* Cu3HgTeI3 (C2221): hybrid DFT (HSE06) calculated minimum vertical gap between the valence and conduction bands 1.81 eV